Task: estimate the DFT-PBEsol result for the band of the O-H stretch of OH bonded to Si (one mode per cell) at the reacting site after the step O-HfCl3* + glycol → O-HfCl2(OCH2CH2OH)* + HCl (earlier: HfCl4 binds at O-H and loses Cl as HCl) on α-cristobalite SiO2(101) surface with 4.9 single silanol groups per nm² (1.6 nm² cell) (remark: not checked against measurements; another conformer than in r2SCAN+rVV10; the product may have lower forms; rough, from few k-points).
Answer: sum of the two in-plane components of the infrared intensity per cell 290 km/mol

Task: estimate the DFT-PBEsol result for the band of the Ge-Si stretch of SiH3 bonded to Ge (one mode per cell) at the reacting site after the step SiH4(g) → SiH3* + H* (at two bonded surface atoms (bare Ge and bare Ge)) on otherwise H-terminated Si(110) (1.3 nm² cell) (remark: not checked against measurements; the product may have lower forms; rough, from few k-points).
Answer: sum of the two in-plane components of the infrared intensity per cell 0.3 km/mol

Q: What does rev-vdW-DF2 give for the band of the antisymmetric N-H stretch of weakly hydrogen-bonded NH2 bonded to Si (one mode per cell) at the reacting site after the step N-H* + HfCl4 → N-HfCl3* + HCl on amorphous Si3N4 surface terminated with 4.3 NH2 and 4.3 NH groups per nm² (1.2 nm² cell) (remark: not checked against measurements; one small patch, and a learned potential made the glass; the product may have lower forms)?
A: The out-of-plane IR intensity per cell is 0.0 km/mol.

Q: What does DFT-PBEsol give for the band of the symmetric C-H stretch of CH2 bonded to C and S (one mode per cell) at the reacting site after the step EtSH → SEt* + H* (EtSH dissociates at a bond to H) on uncovered (110) face of molybdenum (1.1 nm² cell) (remark: not checked against measurements; the product may have lower forms)?
A: The out-of-plane IR intensity per cell is 0.6 km/mol.